compound, case, functional, remark, dissociation energy at 0 K [eV]
the gas-phase dissociation AlOF⁻ → AlF + O⁻, -, ωB97M-V//ωB97X-D3(BJ), not checked against measurements, 4.03
the gas-phase dissociation GeMe⁻ → Ge + CH3⁻, -, ωB97M-V//ωB97X-D3(BJ), not checked against measurements; an atom's spin-orbit lowering may be too small, 3.27
the gas-phase dissociation GaMe(SMe)⁻ → Ga(SMe) + CH3⁻, -, ωB97M-V//ωB97X-D3(BJ), not checked against measurements, 2.74
gas-phase dissociation TaCl(NMe2)⁺ → Ta(NMe2) + Cl⁺, -, ωB97M-V//ωB97X-D3(BJ), not checked against measurements; a ground state's spin is unsure, 11.32
fragmentation pathway [TaCl3]⁺ → TaCl2 + [Cl]⁺ (gas phase), -, ωB97M-V//ωB97X-D3(BJ), not checked against measurements; a ground state's spin is unsure, 10.26
the gas-phase dissociation C3F6⁺ → CF2CFCF2⁺ + F, parent molecule: hexafluoropropene, ωB97M-V//ωB97X-D3(BJ), not checked against measurements, 2.49
the gas-phase dissociation SiMe3(OH)⁺ → SiMe2(OH) + CH3⁺, -, ωB97M-V//ωB97X-D3(BJ), not checked against measurements, 4.43
the gas-phase dissociation GaF3⁺ → GaF2⁺ + F, -, ωB97M-V//ωB97X-D3(BJ), "not checked against measurements; unsure, as CCSD(T) disagrees", 0.51
gas-phase dissociation CF3CH=CHCF3⁻ → CF3CHCHCF2 + F⁻, "parent molecule: (E)-1,1,1,4,4,4-hexafluoro-2-butene", ωB97M-V//ωB97X-D3(BJ), not checked against measurements, 1.97
gas-phase dissociation Ta(iPr)Cl4⁺ → TaCl4⁺ + iPr, -, ωB97M-V//ωB97X-D3(BJ), not checked against measurements, 0.84
unimolecular decomposition Fe(CO)3(PH3)⁻ → PH3 + Fe(CO)3⁻ in vacuum, -, ωB97M-V//ωB97X-D3(BJ), not checked against measurements; the double hybrid and the other functionals disagree; a ground state's spin is unsure, 1.12
dissociation of HfHF3⁻ into HfF3 and H⁻ in the gas phase, -, ωB97M-V//ωB97X-D3(BJ), not checked against measurements, 2.89